Computed values

At the r²SCAN level, Mg7In3 in C2/m shows a bulk modulus of 45 GPa.
According to r²SCAN, SrNiRuGe2 in I-4m2 has a bulk modulus of 82 GPa.
At the r²SCAN level, MgV3Ru4 in P4/mmm shows a bulk modulus of 197 GPa.
According to r²SCAN, In₅Pd₂Sc₄ in P2/m, No. 10 has a bulk modulus of 79 GPa.
According to r2SCAN+rVV10, BaCaAuBi in F-43m has a bulk modulus of 40 GPa.
According to r²SCAN, Ba2NF in P-3m1 has a bulk modulus of 51 GPa.
According to r²SCAN, GaPtCu₂ in P4/mmm, No. 123 has a bulk modulus of 179 GPa.
According to r²SCAN, ZnPtCa₂ in Amm2, No. 38 has a bulk modulus of 49 GPa.
According to r²SCAN, Sr3Cu2O6 in I4/mmm has a bulk modulus of 118 GPa.
According to r²SCAN, Ga₂V₆N in I4/mmm, No. 139 has a bulk modulus of 176 GPa.
At the r²SCAN level, RuNb₂Si₂ in P4/mbm, No. 127 shows a bulk modulus of 218 GPa.
At the r²SCAN level, Ba2LaNbO6 in C2/m shows a bulk modulus of 130 GPa.
At the r²SCAN level, In₃IrY₈ in P6₃mc, No. 186 shows a bulk modulus of 57 GPa.
At the r²SCAN level, CrV₂B₆ in P6/mmm, No. 191 shows a bulk modulus of 272 GPa.
At the r2SCAN+rVV10 level, C₄H₈Br₂CuN₂O₄ in C2/c, No. 15 shows a bulk modulus of 22 GPa.
At the r²SCAN level, PtGeSi in P2₁/c, No. 14 shows a bulk modulus of 133 GPa.